Calculated properties

compound & symmetry & method & remark & result \\
\hline
trigonal HfSn₂S₃Se₃ & P3m1 & HSE06+D3(BJ) & doubtful: it includes the strain energy of another functional's geometry & energy of formation -0.91 eV per atom \\
orthorhombic intermetallic ZnPt₂In & Pmm2 & DFT-HSE06 & without LO-TO splitting & top optical phonon 190 cm⁻¹ \\